DFT results

L12 Ni3Fe (Pm-3m), Ca substituting for Fe, 1 in 8; DFT (PBEsol); ΔE_sub 1.45 eV
Al5Sb3Te3 (Pm), I substituting for Te (2-fold site), 1 in 9; MACE-MPA-0 (machine-learned potential); ΔE_sub -0.37 eV
Ag3AsS4 (Pmn21), Te substituting for S (site 1 of 3), 1 in 16; DFT-LDA (remark: doubtful: it includes the strain energy of another functional's geometry); ΔE_sub 0.72 eV
Mg3Zn5O8 (R3m), Ca_Mg (site 3 of 3), 1 in every 9 substituted; BEEF-vdW (remark: doubtful: it includes the strain energy of another functional's geometry); ΔE_sub 0.04 eV
AsP (P21/m), Pb substituting for As, 1 in 16; MACE-MPA-0 (machine-learned potential) (remark: doubtful: it includes the strain energy of another functional's geometry); ΔE_sub 0.68 eV
NaCl-type ScSe, Te_Se, 1 in every 16 substituted; r2SCAN meta-GGA; ΔE_sub 1.27 eV
CuTi2Sb3 (P-4m2), As_Sb (5-fold site), 1 in every 12 substituted; DFT-LDA (remark: doubtful: it includes the strain energy of another functional's geometry); ΔE_sub -0.35 eV
ReO2F3 (P21/c), Mo substituting for Re, 1 in 8; rVV10; ΔE_sub 0.55 eV
ScInAl2N4 (P3m1), C substituting for N (site 1 of 8), 1 in 32; MACE-MPA-0 (machine-learned potential); ΔE_sub 2.88 eV
AgAlTe2 (I-42d), Fe_Al, 1 in every 8 substituted; DFT (PBEsol); ΔE_sub 1.92 eV
Pb7S3Se4 (Cm), As_Se (site 1 of 4), 1 in every 12 substituted; SG4 (remark: doubtful: it includes the strain energy of another functional's geometry); ΔE_sub 1.66 eV
Ni2In3 (P-3m1), Mg substituting for Ni, 1 in 12; AM05 (remark: doubtful: it includes the strain energy of another functional's geometry); ΔE_sub 0.90 eV
LuScHfO5 (Cmc21), N_O (site 2 of 5), 1 in every 20 substituted; HSE06 hybrid DFT; ΔE_sub 5.78 eV
Ba5InGa2 (Fmmm), Sn_Ga, 1 in every 8 substituted; DFT (PBEsol); ΔE_sub -0.91 eV
V6SnGe (Pm-3), Zn substituting for Ge, 1 in 4; PET-MAD-S 1.6 (machine-learned potential); ΔE_sub 1.55 eV
TaWS3Se, P substituting for S (site 1 of 3) in a sheet, 1 in 18; r2SCAN meta-GGA; ΔE_sub 1.92 eV
Ni5SnGe (P4/mmm), Sb_Ge, 1 in every 4 substituted; HSE06 hybrid DFT; ΔE_sub 0.51 eV
Cu2HgSiSe2Te2 (C2), As_Se, 1 in every 8 substituted; GAM; ΔE_sub 0.93 eV
CuBC4N4 (P-43m), Ir substituting for Cu, 1 in 4; r2SCAN meta-GGA; ΔE_sub 1.84 eV
MgZr2In (P4/mmm), Sn_In, 1 in every 8 substituted; r2SCAN meta-GGA; ΔE_sub -0.39 eV
Lu3TaO7 (C2221), La_Lu (7-fold site), 1 in every 12 substituted; r2SCAN+rVV10; ΔE_sub 0.54 eV
ScNiGa4 (P21/m), In_Ga (2-fold site), 1 in every 16 substituted; DFT (PBEsol); ΔE_sub 0.59 eV
4Ha-TaSe2, Br_Se (site 1 of 4), 1 in every 24 substituted; HSE06+D3(BJ); ΔE_sub -0.41 eV
CaMgTi2O6 (R3), Ga_Mg, 1 in every 4 substituted; r2SCAN meta-GGA; ΔE_sub 3.73 eV
HfNi4Al3 (R-3m), Cd_Al (8-fold site), 1 in every 12 substituted; HSE06 hybrid DFT (remark: doubtful: it includes the strain energy of another functional's geometry); ΔE_sub 1.40 eV
Nb3TiC2Sn2 (P3m1), Al substituting for Sn (next to 6 Nb and 6 Sn), 1 in 8; MACE-MPA-0 (machine-learned potential); ΔE_sub -0.21 eV
In2GaP2Sb (Cm), Sn_In (next to 3 P and 1 Sb), 1 in every 12 substituted; N12 (remark: doubtful); ΔE_sub 0.82 eV
AuInSn (F-43m), Ga_In, 1 in every 8 substituted; r2SCAN meta-GGA; ΔE_sub 0.24 eV
α2-Ti3Al, Sb_Ti, 1 in every 18 substituted; r2SCAN meta-GGA; ΔE_sub -0.15 eV
Ga4AlP2Sb3 (R3m), Zn_Ga (site 3 of 4), 1 in every 16 substituted; HSE06 hybrid DFT; ΔE_sub 0.24 eV
tetragonal PtS, Sn_S, 1 in every 16 substituted; optB86b-vdW (remark: doubtful: it includes the strain energy of another functional's geometry); ΔE_sub 2.92 eV
VMo2TaS8 (Pmm2), Bi_Mo (site 2 of 2), 1 in every 4 substituted; rVV10; ΔE_sub 4.78 eV